Calculated properties

LAK on r2SCAN geometries gives an O atom (bonded to 3 In; 3.17 Å from the defect) at an O vacancy holding two H (charge +2; as one H on metal and a hydroxyl; the missing O was bonded to 2 In and 1 Ga; nearest metals Ga at 1.8 Å, In at 2.1 Å, In at 3.0 Å, Ga at 3.7 Å and Ga at 3.7 Å) in InGaZnO4 in the amorphous state (remark: such values missed their lab check; a learned potential made the glass; the sign means little, as η is near 1) a ¹⁷O quadrupole coupling constant (C_Q) of -3.83 MHz.